Formula & Space group & Theory & Shear modulus (Hill average) [GPa] & Young's modulus (Hill average) [GPa] \\
\hline
PNbAs2I2 & Imm2, no. 44 & PET-OMAD-S (machine-learned potential) & 14.62 & 35.37 \\